{"compound": "LaYInGa(110) surface", "space_group": "F-43m", "system": "slab thickness = 5.3 Å", "method": "r2SCAN+SOC", "electronic density of states near the Fermi level (within about 0.2 eV) [states/eV per atom]": 1.052}
{"compound": "Mg3HgS4", "space_group": "Pmn21", "system": "bismuth replacing magnesium (site 2 of 2), 1 out of 12", "method": "r2SCAN meta-GGA", "net spin magnetisation per cell [μ_B]": 1, "maximum spin magnetic moment on a single atom [μ_B]": 0.321}
{"compound": "CoPt2Ni(11-20) surface", "space_group": "R-3m", "system": "slab thickness = 6.7 Å", "method": "r2SCAN meta-GGA", "net magnetic moment μ [μB per atom]": 0.95}
{"compound": "CsRb2Ag3P2", "space_group": "R-3m", "method": "DFT (PBEsol)", "formation enthalpy [eV/atom]": -0.33}
{"compound": "Pt3CuAl2", "space_group": "P4/mmm", "method": "r2SCAN meta-GGA", "electronic density of states near the Fermi level (within about 0.4 eV) [states/eV per atom]": 0.301}
{"compound": "Ca3Pt6PdB2", "space_group": "C2/m", "system": "gold replacing platinum, 1 out of 18", "method": "MS-B86bl", "electronic density of states near the Fermi level (within about 0.4 eV) [states/eV per atom]": 0.242}
{"compound": "In5Ga2P5As2", "space_group": "Cm", "system": "zinc replacing gallium (next to 4 P), 1 out of 6", "method": "PET-MAD-S 1.6+D3(BJ) (machine-learned potential)", "energy of substitution [eV]": 0.51}
{"compound": "Mg4La2PtPd", "space_group": "Amm2", "system": "Y substituting for La (next to 10 Mg and 3 Pd), 1 in 6", "method": "r2SCAN meta-GGA", "electronic density of states near the Fermi level (within about 0.4 eV) [states/eV per atom]": 0.534}